Simulation summary

| Crystal | Space group | Case | Functional | Result |
|---|---|---|---|---|
| ZnGaPO | Pca2_1 | - | r2SCAN | softest optical mode frequency at q = 0 (negative if unstable) 84.90 cm^-1; ⟨ε_∞⟩ 7.198; polarization-averaged long-wavelength refractive index 2.683 |
| MoPtAl2 | P4/mmm | under biaxial strain of -3% in the (001) plane | rSCAN | D(E) averaged from about 0.2 eV below to about 0.2 eV above E_F 0.688 states/eV per atom; mean Fermi speed 2.974 10⁵ m/s; strain energy 8.346 meV/atom; mean in-plane stress (negative in compression) -4.021 GPa |